crystal, symmetry, system, theory, result
MoNi14Ga, P4/mmm, "Pt incorporated on the Ni sublattice (Pt_Ni) (site 1 of 5), 1 of 28 replaced", r2SCAN meta-GGA, density of states within about 0.4 eV of the Fermi energy 1.034 states/eV per atom; DOS spin polarization near E_F -51.74 %; net spin magnetisation per cell 12.21 μ_B; maximum local spin moment 0.949 μ_B
CuF3, P6322, "Ag incorporated on the Cu sublattice (Ag_Cu), 1 of 6 replaced", r2SCAN meta-GGA, calculated HOMO-LUMO gap 0.000 eV
K2RuOsO2Cl8, P-1, -, HSE06+D3(BJ), maximum local spin moment 1.502 μ_B
BaIn2O4, Fd-3m, -, r2SCAN meta-GGA, polycrystalline longitudinal elastic wave velocity v_l 4.933 km s⁻¹; isotropic aggregate V_S 1.962 km s⁻¹; Debye temperature from elastic wave velocities 261.9 K